{"compound": "bare Ru(0001)", "system": "reaction MoOCl4 → MoCl4* + O*, 1.01 nm² cell", "method": "optB88-vdW//r2SCAN+rVV10", "remark": "r2SCAN+rVV10 missed its lab check on barriers; a higher saddle may lie on the way; a lower path may exist", "apparent barrier (transition state vs. separated reactants) [eV]": -3.81, "largest Ea from a path minimum [eV]": 0.16}
{"compound": "a-Al2O3 with a surface OH coverage of 7.2 per nm²", "system": "MoOF4 adsorbed on a full inhibitor layer of bis(dimethylamino)dimethylsilane (bound by SiMe2(NMe2)2 + H* → SiC4H12N* + C2H7N; 1.8 per nm²), less one molecule per cell,, 1.11 nm² supercell", "method": "HSE06-D3(BJ)//r2SCAN+rVV10", "remark": "not checked against measurements; includes a rearrangement of the surface; one patch of a glass that a learned potential made; the slab has a lower form", "E_ads of the molecule (negative = bound) [eV]": -1.58}
{"compound": "amorphous HfO2 with 6.7 OH per nm²", "system": "reaction O-H* + Hf(NEtMe)4 → O-Hf(NEtMe)3* + HNEtMe (Hf(NEtMe)4 = tetrakis(ethylmethylamido)hafnium) at a full inhibitor layer of ethanol (bound by EtOH + OH* → C2H5O* + H2O; 5.9 per nm²), 1.19 nm² cell, gas at 10 Pa", "method": "transition-state theory on r2SCAN+rVV10", "remark": "not checked against measurements; a lower path may exist; crowded by its periodic images; from a constrained structure, not a true saddle; one patch of a glass that a learned potential made; the final products' energy is unknown; with estimated vibrations", "log₁₀ of the net reaction rate per surface site (s⁻¹) at 150 °C, side reactions ignored": -58.3, "log₁₀ of the net reaction rate per surface site (s⁻¹) at 250 °C, side reactions ignored": -48.5, "log₁₀ of the net reaction rate per surface site (s⁻¹) at 350 °C, side reactions ignored": -41.9}
{"compound": "a-SiO2 with a surface OH coverage of 4.1 per nm²", "system": "reaction Ru(PhEt)(Et-chd) → Ru(PhEt)* + Et-chd (Ru(PhEt)(Et-chd) = (1-ethyl-1,4-cyclohexadiene)(ethylbenzene)ruthenium) at a full inhibitor layer of (dimethylamino)trimethylsilane (bound by SiMe3(NMe2) + H* → SiC3H9* + C2H7N; 2.8 per nm²), 1.45 nm² supercell, gas pressure 10 Pa", "method": "transition-state theory on ωB97M-V//r2SCAN+rVV10", "remark": "not checked against measurements; a higher saddle may lie on the way; crowded by its periodic images; from a constrained structure, not a true saddle; one patch of a glass that a learned potential made; other bonds change too; the constraint may raise the top; the slab has a lower form; the true top may be higher; with estimated vibrations", "log₁₀ of the net reaction rate per surface site (s⁻¹) at 150 °C, side reactions ignored": -37.0, "log₁₀ of the net reaction rate per surface site (s⁻¹) at 250 °C, side reactions ignored": -30.3, "log₁₀ of the net reaction rate per surface site (s⁻¹) at 350 °C, side reactions ignored": -25.8}
{"compound": "bare TiN(100) surface", "system": "Mo(CO)6 adsorbed on a full inhibitor layer of CF3COOH (bound by CF3COOH → C2O2F3* + ½ H2; 5.6 per nm²), less one molecule per cell,, 1.78 nm² supercell, gas pressure 10 Pa", "method": "transition-state theory on rev-vdW-DF2//r2SCAN+rVV10", "remark": "not checked against measurements; with estimated vibrations", "lg θeq for molecular adsorption at 250 °C, with no reactions considered": -8.1}
{"compound": "H-terminated Si0.5Ge0.5(100)-(2×1) (one H per dimer atom)", "system": "reaction Ge-H* + MoCl5 → Ge-MoCl4* + HCl, 1.22 nm² supercell, gas pressure 10 Pa", "method": "transition-state theory on optB88-vdW//r2SCAN+rVV10", "remark": "r2SCAN+rVV10 missed its lab check on sticking probabilities; one random arrangement of the alloy", "Arrhenius activation energy of the reaction from the adsorbed state at 250 °C [eV]": 0.56, "common logarithm of the forward reaction rate coefficient (per second, from the adsorbed state) at 250 °C": 7.0, "log kb (base 10, backward reaction, s⁻¹) at 250 °C": 8.8, "log10 of the reactive uptake coefficient at 250 °C": -1.1}
{"compound": "hydroxylated monoclinic ZrO2(-111), with 4.5 bridging OH per nm², carrying the product of O-H* + Mo(NtBu)2(NMe2)2 → O-Mo(NtBu)2(NMe2)* + HNMe2", "system": "H2 adsorbed, 1.33 nm² cell", "method": "ωB97M-V//r2SCAN+rVV10", "remark": "not checked against measurements", "E_ads of the molecule (negative = bound) [eV]": -0.11}
{"compound": "clean (111) surface of copper", "system": "reaction AlEt3 → AlEt2* + Et* (AlEt3 = triethylaluminium) at a full inhibitor layer of aniline (bound by aniline → C6H6N* + ½ H2; 5.4 per nm²), less one molecule per cell,, 1.48 nm² supercell, gas pressure 10 Pa", "method": "transition-state theory on r2SCAN+rVV10", "remark": "not checked against measurements; from a constrained structure, not a true saddle; with estimated vibrations", "log₁₀ of the Arrhenius prefactor for the surface reaction starting from the adsorbed state, in s⁻¹, at 250 °C": 11.7, "common logarithm of the forward reaction rate coefficient (per second, from the adsorbed state) at 250 °C": -16.9}
{"compound": "clean (110) surface of tungsten", "system": "reaction WOCl4 → WOCl3* + Cl* at a full inhibitor layer of butanethiol (bound by BuSH → C4H9S* + ½ H2; 6.1 per nm²), less one molecule per cell,, 1.48 nm² supercell", "method": "r2SCAN+rVV10", "remark": "not checked against measurements; the inhibitors move aside, over an unknown barrier; the reference layer relaxed to a lower form", "reaction energy before product desorption, relative to the separated reactants [eV]": -2.48}
{"compound": "amorphous Si3N4 slab terminated by F (4.3 per nm²) and NH (4.3 per nm²)", "system": "reaction N-H* + Hf(OtBu)4 → N-Hf(OtBu)3* + tBuOH (Hf(OtBu)4 = tetrakis(tert-butoxo)hafnium), 1.16 nm² supercell, gas pressure 10 Pa", "method": "transition-state theory on ωB97M-V//r2SCAN+rVV10", "remark": "r2SCAN+rVV10 missed its lab check on sticking probabilities; crowded by its periodic images; its edge-sharing tetrahedra may be unusually reactive; one patch of a glass that a learned potential made; the slab has a lower form", "Arrhenius activation energy of the reaction from the adsorbed state at 250 °C [eV]": 0.62, "common logarithm of the forward reaction rate coefficient (per second, from the adsorbed state) at 250 °C": 5.3, "log kb (base 10, backward reaction, s⁻¹) at 250 °C": 5.3, "log10 of the reactive uptake coefficient at 250 °C": -2.8}
{"compound": "hydroxylated (0001) surface of hexagonal La2O3 with 10.0 OH groups per nm²", "system": "reaction [C6H6N]* + Ru(EtCp)2 → EtCp* + [C6H6N]Ru(EtCp) (Ru(EtCp)2 = bis(ethylcyclopentadienyl)ruthenium) at a full inhibitor layer of aniline (bound by aniline + OH* → C6H6N* + H2O; 3.3 per nm²), less one molecule per cell,, 1.20 nm² supercell, gas pressure 10 Pa", "method": "transition-state theory on rev-vdW-DF2//r2SCAN+rVV10", "remark": "not checked against measurements; from a constrained structure, not a true saddle; the constraint may raise the top; the slab has a lower form; the surface has many forms, and lower ones may exist; the true top may be higher; with estimated vibrations", "log₁₀ of the net reaction rate per surface site (s⁻¹) at 150 °C, side reactions ignored": -43.5, "log₁₀ of the net reaction rate per surface site (s⁻¹) at 250 °C, side reactions ignored": -35.5, "log₁₀ of the net reaction rate per surface site (s⁻¹) at 350 °C, side reactions ignored": -30.0}
{"compound": "clean (110) surface of molybdenum", "system": "MoCl5 adsorbed on a full inhibitor layer of phenylphosphonic acid (bound by PhPO3H2 → PC6H6O3* + ½ H2; 2.0 per nm²), less one molecule per cell,, 1.54 nm² supercell, gas pressure 10 Pa", "method": "transition-state theory on rev-vdW-DF2//r2SCAN+rVV10", "remark": "not checked against measurements; its electronic state is in doubt; with estimated vibrations", "lg θeq for molecular adsorption at 400 °C, with no reactions considered": 0.0}
{"compound": "pristine W-terminated WC(0001) surface", "system": "HfCl4 adsorbed on a full inhibitor layer of aniline (bound by aniline → C6H6N* + ½ H2; 3.4 per nm²), 0.88 nm² supercell, gas pressure 10 Pa", "method": "transition-state theory on r2SCAN+rVV10", "remark": "not checked against measurements; the layer has a lower form; with estimated vibrations", "lg θeq for molecular adsorption at 250 °C, with no reactions considered": -5.3}